DFT results

CSiZr2 (Pmc21), neutral carbon-on-silicon antisite defect (C_Si), 32-atom host supercell, chemical potentials taken from the elemental phases | r2SCAN+SOC (remark: doubtful: it includes the strain energy of another functional's geometry) | E_form 0.62 eV
molybdenum mononitride (MoN) (P63/mmc), neutral molybdenum monovacancy (V_Mo) (site 1 of 2), (0001) biaxial strain ε = -0.8%, 32-atom cell, Mo-rich limit | LDA (remark: doubtful: it includes the strain energy of another functional's geometry) | E_form 1.75 eV
Nb2MoN3 (P-6m2), neutral Nb-on-Mo antisite, 24-atom cell, from the pure elements | PBEsol | E_form -2.10 eV
MAX-phase AlNTi2, neutral titanium monovacancy (V_Ti), 32-atom host supercell, chemical potentials taken from the elemental phases | PBEsol | E_form 3.88 eV
ZnGeP2 (P-4m2), neutral Li interstitial, 32-atom cell, from the pure elements | PBE (remark: doubtful: it includes the strain energy of another functional's geometry) | E_form 0.02 eV
silica (SiO2) (Pna21), neutral lithium at an interstitial site (Li_i), in the silicon-rich limit, using a cell of 24 atoms | PET-OMat-S (machine-learned potential) | E_form 0.28 eV
TaNb2VC3 (R3m), neutral Ta vacancy, 28-atom cell, from the pure elements | PET-MAD-S 1.6 (machine-learned potential) | E_form 5.04 eV
LiAuAsCl (Pmmn), neutral As vacancy, 32-atom cell, from the pure elements | PET-OMAD-S (machine-learned potential) | E_form 0.95 eV
potassium tetrafluoronickelate(II) (K2NiF4) (Fmmm), neutral fluorine monovacancy (V_F) (next to 1 Ni), 28-atom host supercell, chemical potentials taken from the elemental phases | PBEsol | E_form 4.68 eV
MgHfTa2O8 (C2), neutral Ta vacancy (site 1 of 2), 24-atom cell, from the pure elements | PBE | E_form 16.07 eV
ordered Hg0.75Zn0.25Se0.5Te0.5 (P1), neutral zinc monovacancy (V_Zn), 32-atom host supercell, chemical potentials taken from the elemental phases | PBEsol | E_form 1.87 eV
silver tin diselenide (AgSnSe2) (R-3m), neutral selenium-on-tin antisite defect (Se_Sn), 28-atom host supercell, chemical potentials taken from the elemental phases | PBE | E_form 1.67 eV
tantalum tungsten selenide TaWSe4 (P-6m2), neutral tantalum monovacancy (V_Ta), 24-atom host supercell, chemical potentials taken from the elemental phases | LDA (remark: doubtful: it includes the strain energy of another functional's geometry) | E_form 4.09 eV
BeCdP4Si2 (I-4), neutral cadmium monovacancy (V_Cd), 32-atom host supercell, chemical potentials taken from the elemental phases | r2SCAN (remark: doubtful: it includes the strain energy of another functional's geometry) | E_form 3.00 eV
GaSiGe2 (P1), neutral Ga vacancy (next to 3 Ga, 4 Ge and 3 Si), 32-atom cell, from the pure elements | PET-OMat-S (machine-learned potential) (remark: doubtful: it relaxed to a cell whose proportions differ from the given one's by over 8%) | E_form 0.47 eV
In3P2Sb (P3m1), neutral phosphorus-on-indium antisite defect (P_In) (next to 4 P), 24-atom host supercell, chemical potentials taken from the elemental phases | PBEsol | E_form 1.99 eV
C3Ge2Si (Cm), neutral carbon monovacancy (V_C) (site 1 of 3), 36-atom host supercell, chemical potentials taken from the elemental phases | r2SCAN | E_form 2.03 eV
CHfN2Ti2 (P-3m1), neutral hafnium monovacancy (V_Hf), 24-atom host supercell, chemical potentials taken from the elemental phases | PBEsol (remark: doubtful: it includes the strain energy of another functional's geometry) | E_form 3.86 eV
silver iodide (AgI) (I-4m2), neutral lithium at an interstitial site (Li_i), (001) biaxial strain ε = +3%, 32-atom cell, Ag-rich limit | PET-OMat-S (machine-learned potential) | E_form -0.74 eV
copper (Cu), neutral oxygen at an interstitial site (O_i), 27-atom host supercell, chemical potentials taken from the elemental phases | SevenNet-0 (machine-learned potential) | E_form 0.28 eV
hafnium tungsten carbide Hf2W2C3 (R-3m), neutral carbon monovacancy (V_C) (next to 3 Hf and 3 W), 28-atom host supercell, chemical potentials taken from the elemental phases | PBE | E_form 1.29 eV
BiNaSSe (R3m), neutral sodium monovacancy (V_Na), 28-atom host supercell, chemical potentials taken from the elemental phases | MACE-MPA-0 (machine-learned potential) | E_form 1.86 eV
θ-Al2O3 (C2/m), neutral O vacancy (site 3 of 3), 30-atom cell, Al-rich | PET-OMat-S (machine-learned potential) | E_form 1.72 eV
indium gallium arsenide In2GaAs3 (P3m1), neutral gallium-on-indium antisite defect (Ga_In) (site 2 of 2), 24-atom host supercell, chemical potentials taken from the elemental phases | PBE (remark: doubtful: it includes the strain energy of another functional's geometry) | E_form -0.34 eV
ordered Cd0.5Hg0.5Se (P3m1), neutral cadmium-on-mercury antisite defect (Cd_Hg), 36-atom host supercell, chemical potentials taken from the elemental phases | PBE+D4 (remark: doubtful: it includes the strain energy of another functional's geometry) | E_form -0.79 eV
ordered In0.6Al0.4P (Cm), neutral aluminum monovacancy (V_Al) (site 1 of 2), 30-atom host supercell, chemical potentials taken from the elemental phases | PBE | E_form 4.75 eV
MgZn2-type Al2Hf, neutral hafnium monovacancy (V_Hf), in the hafnium-rich limit, using a cell of 36 atoms | r2SCAN | E_form 3.09 eV
Hf3ZrO8 (P-4m2), neutral Zr interstitial, 48-atom cell, from the pure elements | PBEsol | E_form 3.08 eV
TiSiC2 (P3m1), neutral Ti vacancy (site 3 of 3), 36-atom cell, from the pure elements | MACE-MPA-0 (machine-learned potential) | E_form 5.87 eV
ordered KO3Br0.5Cl0.5 (R3m), neutral potassium monovacancy (V_K) (site 1 of 2), 70-atom host supercell, chemical potentials taken from the elemental phases | PET-OMat-S (machine-learned potential) (remark: doubtful: it relaxed to a cell whose proportions differ from the given one's by over 8%) | E_form 4.00 eV
α-diniobium carbide (Pnma), neutral boron at an interstitial site (B_i), in the carbon-rich limit, using a cell of 24 atoms | PBEsol | E_form -0.45 eV
nickel (Ni), neutral nitrogen at an interstitial site (N_i), 27-atom host supercell, chemical potentials taken from the elemental phases | PBE | E_form 1.04 eV